DFT results

crystal & symmetry & case & theory & remark & (S²σ/τ)_max at room temperature [×10¹⁰ W/(m K² s)] & (S²σ/τ)_max at T = 600 K [×10¹⁰ W/(m K² s)] & (S²σ/τ)_max at T = 900 K [×10¹⁰ W/(m K² s)] \\
\hline
Ba2Mg2Sb3 & C2/m & free carriers (electrons) & r2SCAN with spin–orbit coupling & The undoped crystal's own electrons and holes change the coefficient by 10 μV/K or more up to 10¹⁹ per cm³ at 600 K and up to 10¹⁹ at 900 K, and the second set's often at heavier doping and lower temperature too. Those values, of which some even have their sign reversed, hang on the gap, and on giving electrons and holes the same relaxation time. r2SCAN usually makes a gap too narrow. HSE06 gives these bands a gap of 0.68 eV & 6.9 & 11 & 13 \\